At the PBEsol+DMFT level, NbS6TiV (Cm) (-0.75% uniaxial strain along [010]) shows a largest long-lived d-shell local moment in the paramagnetic state of 0.747 μ_B, a maximum instantaneous local moment of a d shell of 1.875 μ_B and a m*/m_band of 1.460.